{"compound": "Au1 Ru1 Zn2", "space_group": "P4/mmm", "method": "HSE12s", "N(E) within ~0.4 eV of EF [states/eV per atom]": 0.273}
{"compound": "In1 Ti2", "space_group": "Cmcm", "method": "HISS", "N(E) within ~0.4 eV of EF [states/eV per atom]": 0.528}
{"compound": "Ag2Cu2Al", "space_group": "P3m1", "method": "DFT-HSE06", "N(E) within ~0.4 eV of EF [states/eV per atom]": 0.226}
{"compound": "PdAu3Ag5Sn3", "space_group": "P3m1", "system": "neutral Pd vacancy, 48-atom cell", "method": "DFT-PBEsol", "N(E) within ~0.4 eV of EF [states/eV per atom]": 0.336}
{"compound": "Y3GeTe2", "space_group": "Immm", "system": "neutral Y vacancy (site 2 of 2), 30-atom cell", "method": "DFT-HSE06", "N(E) within ~0.4 eV of EF [states/eV per atom]": 0.185}
{"compound": "Fe1 Sb1 V1", "space_group": "P63/mmc", "system": "neutral vanadium-on-iron antisite defect, 36-atom host supercell", "method": "DFT-PBEsol", "remark": "doubtful", "N(E) within ~0.4 eV of EF [states/eV per atom]": 1.317, "spin polarization near the Fermi level [%]": 2.37, "total spin moment per cell [μ_B]": 3.789, "maximum site-projected spin moment [μ_B]": 0.766}
{"compound": "Ca1 Cu3 Ir4 O12", "space_group": "Im-3", "method": "optB86b-vdW", "remark": "doubtful: the average over energy may be far from the value at the Fermi level itself, and can even change the other way", "N(E) within ~0.4 eV of EF [states/eV per atom]": 0.702}
{"compound": "C3 Hf1 Ti5", "space_group": "C2/m", "method": "DFT-HSE06", "N(E) within ~0.4 eV of EF [states/eV per atom]": 0.431}
{"compound": "Al1 Nb14 Ti1", "space_group": "P4/mmm", "system": "V_Nb (q = 0) center (site 3 of 5), 32-atom host supercell", "method": "rev-vdW-DF2", "N(E) within ~0.4 eV of EF [states/eV per atom]": 1.231}
{"compound": "Cu3 O5 Sr2", "space_group": "Cmmm", "system": "S_O center (site 2 of 3), on 1 of 20 sublattice sites", "method": "DFT (LDA)", "N(E) within ~0.4 eV of EF [states/eV per atom]": 0.326}
{"compound": "La1 O6 Sr1 Ti2", "space_group": "I-42m", "system": "V_O (q = 0) center (4-fold site), 40-atom host supercell", "method": "DFT-PBEsol", "N(E) within ~0.4 eV of EF [states/eV per atom]": 0.322}
{"compound": "Ir3RhSi4", "space_group": "Pm", "system": "neutral Si vacancy (site 3 of 4), 32-atom cell", "method": "DFT-PBEsol", "N(E) within ~0.4 eV of EF [states/eV per atom]": 0.442}
{"compound": "Ag2Cu", "space_group": "P4/mmm", "system": "neutral N interstitial, 24-atom cell", "method": "DFT-r2SCAN", "N(E) within ~0.4 eV of EF [states/eV per atom]": 0.297}
{"compound": "Cu1 Sr1 Zn3", "space_group": "C2/c", "system": "Ba_Sr center, on 1 of 6 sublattice sites", "method": "DFT-PBEsol", "N(E) within ~0.4 eV of EF [states/eV per atom]": 0.537}
{"compound": "Ga1 La1 Rh1", "space_group": "P4/nmm", "system": "Rh_La (q = 0) center, 24-atom host supercell", "method": "r²SCAN+D3(BJ)-ATM", "N(E) within ~0.4 eV of EF [states/eV per atom]": 0.627}
{"compound": "C1 Ga6 Nb10", "space_group": "P-31m", "system": "Sn_Ga center, on 1 of 12 sublattice sites", "method": "DFT-HSE06", "N(E) within ~0.4 eV of EF [states/eV per atom]": 0.396}
{"compound": "N5 Zr4", "space_group": "C2/m", "method": "DFT-HSE06", "N(E) within ~0.4 eV of EF [states/eV per atom]": 0.176}
{"compound": "Mo1 Nb1 Ta7", "space_group": "Imm2", "method": "DFT-PBEsol", "N(E) within ~0.4 eV of EF [states/eV per atom]": 1.193, "G_Hill [GPa]": 70.75, "aggregate Young's modulus Y (VRH) [GPa]": 190.9, "highest phonon frequency at q = 0 for the cell used in the calculation [1/cm]": 195.5, "excess enthalpy over a mechanical mixture of I4/mmm NbMo8 and I4/mmm NbTa8 [meV per atom]": -38.32, "νH": 0.349}
{"compound": "Eu1 Mg2 Sb2", "space_group": "P-3m1", "system": "As_Sb center, As doping level: 8.33%", "method": "DFT-r2SCAN", "N(E) within ~0.4 eV of EF [states/eV per atom]": 1.232, "spin polarization near the Fermi level [%]": 98.18, "total spin moment per cell [μ_B]": 42, "maximum site-projected spin moment [μ_B]": 6.562}
{"compound": "YNi11Si", "space_group": "C2/m", "method": "DFT-r2SCAN", "N(E) within ~0.4 eV of EF [states/eV per atom]": 0.997, "spin polarization near the Fermi level [%]": -57.54, "maximum site-projected spin moment [μ_B]": 0.660}
{"compound": "Au3 Sb2", "space_group": "P21/c", "method": "DFT-HSE06", "N(E) within ~0.4 eV of EF [states/eV per atom]": 0.296}
{"compound": "C3 Nb2 Ta4", "space_group": "P31m", "system": "Nb_i (q = 0) center, 27-atom host supercell", "method": "DFT-r2SCAN", "N(E) within ~0.4 eV of EF [states/eV per atom]": 0.397}
{"compound": "Ge1 Sc4 Se3", "space_group": "I4/mmm", "method": "HSEsol", "N(E) within ~0.4 eV of EF [states/eV per atom]": 0.333}
{"compound": "In1 P1 Pt4", "space_group": "P4/mmm", "system": "V_P (q = 0) center, 24-atom host supercell", "method": "vdW-DF-C09", "N(E) within ~0.4 eV of EF [states/eV per atom]": 0.435}